AlB2Hf4Te [No. 187] by LDA -> N(E) within ~0.2 eV of E_F 0.539 states/eV per atom
Ga4NP2Sb [No. 156] by AM05 -> N(E) within ~0.2 eV of E_F 0.117 states/eV per atom
Ca2Hf3O8 [No. 12] by PBEsol (remark: without LO-TO splitting) -> ω_max(Γ) 648 cm⁻¹
RbTe [Pbam] by r2SCAN+D3(BJ) -> V/N 38.8 Å³ per atom
ordered Ba0.5Ca0.5AuZn [No. 164] by r2SCAN -> lowest q = 0 optical phonon frequency ν_opt (minus sign if imaginary) 55.82 cm⁻¹
Al4PdRu3 [No. 47] by PBEsol -> intrinsic resistivity at 300 K 10.4 micro-ohm cm
Cs3Po2S2Ta [No. 42] by HSE06 -> formation energy from the elements -1.09 eV/atom
HP-LaPdSn, [11-20] axis strained uniaxially by +1.5% by r2SCAN (remark: without LO-TO splitting) -> ω_max(Γ) 166 cm⁻¹
InGa3As4 [Pm] by PBEsol -> formation energy from the elements -0.26 eV/atom
CHf2N5V4 [No. 156], constrained to the Hf2Ti4CN5 lattice by vdW-DF-cx -> N(E) within ~0.4 eV of E_F 0.694 states/eV per atom
distrontium germanide [No. 225] by r2SCAN -> electron effective mass m* 0.59 m₀
CuFeSb [No. 129] by HSE06 -> formation energy from the elements -0.05 eV/atom